DFT results

bare AlN(10-10), C atom (bonded to 3 H and C; one of 3 alike) of intact adsorbed GaEt3, coverage 1.08 per nm² by r²SCAN+rVV10 (remark: at best metastable, as a reacted form is lower) -> shortest bond length C-H 1.09 Å, longest bond length C-H 1.11 Å, bond length C-C 1.53 Å, height above the adsorbate-free surface's top heavy atom 2.7 Å
protolytic elimination of HCl from WO2ClI + HI to form WO2I2 in the gas phase by ωB97X-D3(BJ) -> W-Cl distance (reacting bond in the first reactant) 2.25 Å, W-Cl Mayer bond order (reacting bond in the first reactant) 1.09, Hirshfeld charge on the W in the first reactant 0.70 e, H-I distance (reacting bond in the second reactant) 1.61 Å, H-I Mayer bond order (reacting bond in the second reactant) 0.99